First-principles data

We ran DD-PBE0 on HSE06 geometries on a Mg-for-Si substitution next to a vanadium-for-Si substitution in 4H-SiC (4H polytype, charge -2, spin 1/2, on the quasi-cubic site of Si and the quasi-cubic site of Si, about C1 symmetry, nucleus: Si with 4 C at 1.86 to 1.89 Å, 3.07 Å from the atom with the most spin, mean of 2 alike) and found that its net spin on the atom (in its Voronoi cell) is 0.009 electrons. When the La-Y pair (La(Hf)–Y(Hf)) in monoclinic HfO2 (charge -1, spin 1/2, about C1 symmetry, nucleus: Y with 7 O at 2.15 to 2.46 Å, part of the defect, 2.17 Å from the atom with the most spin) is calculated with r²SCAN on HSE06 geometries (remark: this charge is never the stable one), the net spin on the atom (in its Voronoi cell) is -0.007 electrons.